First-principles data

formula & space group & case & theory & remark & result \\
\hline
ZrAsSe & Immm & - & DFT (LDA) & without LO-TO splitting & ω_max(Γ) 263 cm^-1 \\
Cd2SnPbPAs3 & P1 & - & DFT-PBEsol & - & formation energy from the elements 0.00 eV atom⁻¹ \\
GaS & R3m & +3% (0001) biaxial strain & rev-vdW-DF2 & - & strain energy per atom 14.00 meV per atom; average in-plane stress (σxx + σyy)/2 (tensile > 0) 3.486 GPa \\
L12 Ni3Sn & Pm-3m & - & DFT (r2SCAN) & without LO-TO splitting & ω_max(Γ) 261 cm^-1 \\
Y6TeO12 & R-3 & - & SevenNet-l3i5 (machine-learned potential) & - & lowest optical phonon frequency at Γ (imaginary shown as negative) 108.8 cm^-1 \\
CaMgSb & I4/mmm & - & optB88-vdW & without LO-TO splitting & ω_max(Γ) 249 cm^-1 \\
SnSiC & P-3m1 & uniaxially strained by -3% along [1-100] & SOGGA & - & atomic volume 17.2 Å3/atom \\
Hf2Ta3N4 & P-3m1 & - & OFR2 & - & atomic volume 11.8 Å3/atom \\
Ba2SnF8 & C2/m & - & DFT-PBEsol & - & atomic volume 18.1 Å3/atom \\
LiSc2TaO6 & R3 & +0.75% biaxial strain in the (0001) plane & GW (G0W0@PBEsol) & - & calculated minimum vertical band gap 6.329 eV \\
GaAl2BN4 & Pm & - & DFT (r2SCAN) & - & atomic volume 9.4 Å3/atom \\
Al5Bi3Se3 & Pmm2 & - & HSE12s+SOC & - & calculated bandgap energy 0.36 eV \\
TaPt & P4/nmm & - & hybrid DFT (HSE06) & doubtful: it includes the strain energy of another functional's geometry & formation energy from the elements -0.77 eV atom⁻¹ \\
Nb2VC3 & P-3m1 & - & WC & - & formation energy from the elements -0.56 eV atom⁻¹ \\
HfAu2In & P4/mmm & - & hybrid DFT (HSE06) & - & formation energy from the elements -0.35 eV atom⁻¹ \\
MgWF6 & Fm-3m & - & MS-PBEl & - & formation energy from the elements -2.52 eV atom⁻¹ \\